LDA run on Cd2HgS2Se (space group #8) finished: cell parameter a = 13.73 Å, b = 4.146 Å, unit cell dimension c = 5.849 Å
PBE run on Cu2FeGeS4 (space group I-42m), neutral Fe-on-Ge antisite, 32-atom cell, from the pure elements (remark: not the ground state) finished: ΔEf = 0.59 eV